Calculations on the (100) surface of AlB2N2P (space group Imm2) (3.8 Å film) with PET-MAD-S 1.6 (machine-learned potential) yield a surface energy of 2.39 J m⁻².